First-principles data

Ga4In4SSe7 (space group Cm, #8), Cd_Ga (site 1 of 4), 1 in 8; HSE06+D3(BJ); theoretical largest spacing between adjacent energy levels near the Fermi level: 1.043 eV; theoretical occupied-unoccupied gap: 0.000 eV